DFT results

We ran PBE+D3(BJ) on W3MoSe8 (Pmm2, #25) (+2.4% uniaxial strain along [010]) and found that its a is 3.275 angstrom, its unit-cell parameter b is 13.08 angstrom, its c is 5.674 angstrom, its density is 8.739 g/cc, its average nearest-neighbor distance ⟨dNN⟩ is 2.533 angstrom and its smallest first-neighbour distance of tungsten is 2.530 angstrom.
When PbFe2TiO6 (R3, #146) (+1% biaxial strain in the (0001) plane, other dimensions held) is calculated with GGA-PBEsol, the average nearest-neighbor distance ⟨dNN⟩ is 1.998 angstrom, the smallest first-neighbour distance of iron is 1.931 angstrom and the largest Fe–ligand distance in the first coordination shell is 2.158 angstrom.
We ran GGA-PBEsol on Bi2RuVO6 (P4/mmm) and found that its density of states within about 0.2 eV of the Fermi energy is 0.617 states/eV per atom, its spin polarisation near the Fermi level is 55.29 % and its largest single-site spin moment (m_max) is 0.993 Bohr magnetons.
When CuPt-ordered InGaP2 (R3m, #160) (at 1.5 GPa) is calculated with GGA-PBEsol, the cell volume per atom is 22.3 Å³ per atom.
When In2B3NAs4 (R3m, #160) is calculated with GGA-PBEsol, the density of states within about 0.2 eV of the Fermi energy is 0.200 states/eV per atom.
When a sheet of PbO (+2% uniaxial strain along a shortest lattice vector) is calculated with PBE0@PBE, the ionization potential is 6.13 eV.
When sodium magnesium fluoride (Pm-3m, #221) is calculated with DFT-LDA (remark: doubtful: it includes the strain energy of another functional's geometry), the total-energy difference E − E_Pnma is 55.91 meV atom⁻¹.
We ran r²SCAN on Si7Ge (P-43m) (-2.4% biaxial strain in the (001) plane) and found that its theoretical energy band gap is 0.38 eV.
When Hf2ZrMoN4 (P4mm, #99) (on the lattice of Hf2TiMoN4) is calculated with GGA-PBE, the density of states within about 0.2 eV of the Fermi energy is 0.440 states/eV per atom.
When PdNi7 (P2/m, #10) is calculated with MEAM (force field), the Voigt–Reuss–Hill shear modulus is 83.84 GPa, the Hill-averaged Young's modulus is 218.9 GPa, the Hill-averaged Poisson ratio is 0.305, the polycrystalline longitudinal sound velocity is 5.673 km s⁻¹, the vt (polycrystal) is 3.002 km s⁻¹ and the elastic Debye temperature θD is 442.1 K.
When GaAl3As4 (Pm, #6) (+2.25% shear strain between [001] and [100]) is calculated with GGA-PBE, the effective mass of electrons is 0.10 m_0.
We ran PW91 on TlGaSeTe (Fmmm, #69) (remark: doubtful: it includes the strain energy of another functional's geometry) and found that its formation energy is -0.48 eV per atom.
We ran GGA-PBE on cubic TlCrF3 and found that its theoretical energy band gap is 0.00 eV.
When Pb2ZrSnO6 (P4/mmm) is calculated with GGA-PBE, the Voigt–Reuss–Hill shear modulus is 77.88 GPa, the Hill-averaged Young's modulus is 199.6 GPa, the elastic modulus C11 is 256.5 GPa, the elastic modulus C12 is 115.8 GPa and the elastic modulus C13 is 89.40 GPa.
When YNiSb (F-43m, #216) is calculated with GGA-PBEsol (remark: doubtful: the gap is so narrow that the bands may be inverted), the effective mass of electrons is 0.76 m_0.
When BeCd3S2Se2 (P3m1, #156) (+0.5% biaxial strain in the (11-20) plane) is calculated with PW91, the theoretical energy band gap is 0.86 eV.
When CaCO3 (Pnma) is calculated with DFT-LDA, the theoretical energy band gap is 4.67 eV.
We ran MACE-MPA-0 (machine-learned potential) on Sb2SiO5 (Cmc21, #36) and found that its cell volume per atom is 14.2 Å³ per atom.
When SrCaSnZrO6 (F-43m, #216) is calculated with r²SCAN, the cell volume per atom is 13.7 Å³ per atom.
When CsLiBi2O6 (R3, #146) is calculated with MACE-MPA-0 (machine-learned potential), the bulk modulus is 44 GPa.
When Al2Cu (I4/mmm) (+2% uniaxial strain along [100]) is calculated with GGA-PBE, the theoretical energy band gap is 0.00 eV. When unstrained Al2Cu (Al2Cu type, I4/mcm) is measured, the band gap is 0 eV (a metal, no gap).
When Sc2Al (P63/mmc, #194) is calculated with PET-MAD-S 1.6 (machine-learned potential), the cell volume per atom is 21.3 Å³ per atom.
We ran GGA-PBEsol on an isolated sheet of gallium selenide and found that its E_vac − E_CBM is 3.78 eV.
We ran PBE+D3(BJ) on NaSbBr2Cl2 (Pm) (+2% biaxial strain in the (100) plane) and found that its energy relative to the unstrained structure is 2.120 meV atom⁻¹ and its average in-plane stress (tensile positive) is 0.593 GPa.
When zinc-blende InP (F-43m) (+1% biaxial strain in the (001) plane, other dimensions held) is calculated with GW (G₀W₀@PBE), the theoretical energy band gap is 0.74 eV. In experiments on unstrained InP (sphalerite, F-43m), the band gap is 1.35 eV (at Γ).
When TlSe-type KInS2 (I4/mcm) (on the lattice of TlInS2) is calculated with GGA-PBEsol, the effective mass of electrons is 0.28 m_0.
When Ge4SSe3 (Pm, #6) (-0.8% biaxial strain in the (001) plane) is calculated with rev-vdW-DF2 (remark: doubtful), the hole effective mass (harmonic mean over directions) is 0.437 m_0.
When HfTaC2 (P4/mmm, #123) is calculated with PET-OMAD-S (machine-learned potential), the cell volume per atom is 11.5 Å³ per atom.
When Zr2GeSn (P3m1) is calculated with PET-MAD-S 1.6 (machine-learned potential) (remark: without LO-TO splitting), the maximum zone-center phonon frequency (no LO-TO splitting) is 276 cm^-1.
We ran r2SCAN+rVV10 on cubic zinc hexafluorozirconate and found that its bulk modulus is 93 GPa.
We ran HSEsol on TiZr2O6 (P-3m1, #164) and found that its theoretical energy band gap is 3.40 eV.
When C15 NaPt2 (Fd-3m) is calculated with PET-OMAD-S (machine-learned potential), the polycrystalline longitudinal sound velocity is 4.247 km s⁻¹, the vt (polycrystal) is 2.379 km s⁻¹ and the elastic Debye temperature θD is 304.1 K.